Simulation summary

[AM05] Ta2MoWSi2C6 (Cm) (remark: doubtful: it includes the strain energy of another functional's geometry): alloy formation enthalpy from the P3m1 parent compounds TaMoSiC3 and TaWSiC3 = -1.742 meV atom⁻¹